| Crystal | Functional | Remark | Gibbs adsorption energy within the harmonic approximation at 200 °C and 10 Pa [eV] | Gibbs adsorption energy within the harmonic approximation at 300 °C and 10 Pa [eV] | Gibbs adsorption energy within the harmonic approximation at 400 °C and 10 Pa [eV] |
|---|---|---|---|---|---|
| Mo(CH2CHCHCH2)3 adsorbed on Mo(110) | optB88-vdW//rev-vdW-DF2 | the same calculation in rev-vdW-DF2 missed its lab check on binding energies; some starts fell apart, so it may be short-lived | -4.65 | -4.35 | -4.05 |